Simulation summary

With DFT-r2SCAN, we obtain for Cu substituting for Au (next to 11 Au, 1 Pt and 1 Sr) in SrPtAu11 [P-1] (1 in 22) an energy of substitution of 0.18 eV. Calculations on Zr_W in TiWP2 [P-3m1] (1 out of 9) with DFT-r2SCAN yield an energy of substitution of -1.57 eV. Calculations on Cl_Se in Mg2CuGaSe4 [I-42m] (1 out of 20) with optPBE-vdW (remark: doubtful: it includes the strain energy of another functional's geometry) yield an energy of substitution of 0.02 eV. Calculations on Sn_Sb in ordered Sc2As0.5Sb0.5Bi [P2/m] (1 out of 4) with SevenNet-0 (machine-learned potential) yield an energy of substitution of 0.79 eV. Calculations on Br_Se in BeAg2GeSe4 [I-4] (1 out of 16) with DFT-r2SCAN yield an energy of substitution of 0.38 eV. With DFT-r2SCAN, we obtain for Au_Ag in AgCd2GaS4 [Pmn2_1] (1 out of 4) an energy of substitution of 0.67 eV. Calculations on Lu substituting for Sc in K2ScRuO6 [Fm-3m] (1 in 4) with DFT-PBEsol yield an energy of substitution of 0.15 eV. With PET-MAD-S 1.6 (machine-learned potential), we obtain for Au_Ir in ZrIr2Zn [Fm-3m] (1 out of 16) an energy of substitution of 0.72 eV. With OFR2, we obtain for Se substituting for As (site 4 of 4) in In7GaAs4Sb4 [Pm] (1 in 8) (remark: doubtful: it includes the strain energy of another functional's geometry) an energy of substitution of -0.29 eV. With DFT-PBEsol, we obtain for Ni_Pd (site 1 of 2) in TiAl3-type Pd3In (1 out of 24) an energy of substitution of 0.56 eV. With DFT-r2SCAN, we obtain for Sn_Ga (site 2 of 2) in VGa3 [I4/mmm] (1 out of 27) an energy of substitution of 1.31 eV. With DFT-PBEsol, we obtain for Al_Cd (site 3 of 6) in Cd6ZnSTe6 [P1] (1 out of 12) an energy of substitution of 0.76 eV. Calculations on Ta_Nb (next to 3 C) in Nb4Al2CN [P-3m1] (1 out of 16) with DFT (LDA) (remark: doubtful: it includes the strain energy of another functional's geometry) yield an energy of substitution of -0.04 eV. Calculations on In_Al (8-fold site) in RuRh2Al3 [P4/mmm] (1 out of 12) with DFT-r2SCAN yield an energy of substitution of 1.89 eV. Calculations on Zn_Al in Mg4AlSn [P4/mmm] (1 out of 4) with DFT-PBEsol yield an energy of substitution of -0.21 eV. With DFT-r2SCAN, we obtain for W_Mo in Zr2MoCu [Fm-3m] (1 out of 8) an energy of substitution of 0.45 eV. With DFT-HSE06, we obtain for Nb substituting for Cd in chalcopyrite CdSiAs2 [I-42d] (1 in 10) an energy of substitution of 1.94 eV. With DFT-r2SCAN, we obtain for Ge_N (4-fold site) in LaTaN2O [Fmm2] (1 out of 12) an energy of substitution of 5.64 eV. Calculations on Zr substituting for Sn in chalcopyrite ZnSnAs2 [I-42d] (1 in 8) with DFT-PBEsol yield an energy of substitution of -0.26 eV. With rev-vdW-DF2, we obtain for Sc substituting for Nb in LiNbO2 [P63/mmc] (1 in 8) (remark: doubtful: it includes the strain energy of another functional's geometry) an energy of substitution of -0.76 eV. With TM, we obtain for Si substituting for P in RbKAuP [Ama2] (1 in 8) (remark: doubtful: it includes the strain energy of another functional's geometry) an energy of substitution of 1.65 eV. With PET-OMat-S (machine-learned potential), we obtain for As_S in ordered Mg0.5Cd0.5S0.25Te0.75 [Pm] (1 out of 4) an energy of substitution of 1.80 eV. Calculations on Lu_W in tungstenite (tungsten disulfide) [P6_3/mmc] (1 out of 8) with rVV10 yield an energy of substitution of 0.58 eV. Calculations on Al_Ge in BaRh3Ge2 [P6/mmm] (1 out of 12) with MACE-MPA-0 (machine-learned potential) yield an energy of substitution of -0.21 eV.